DFT results

We ran r2SCAN meta-GGA on the Hg₂Zr (310) surface (space group P4/mmm, no. 123) and found that its surface energy σ is 0.86 J m⁻².

When AsC₂Pa₃ (space group P6₃/mmc, no. 194) is calculated with r2SCAN meta-GGA, the density ρ is 11.54 g/cm³, the ΔE vs. competing phases is 51 meV/atom, the cohesive energy is 6.94 eV atom⁻¹ and the total density of states (TDOS) at EF is 0.45 per eV per atom.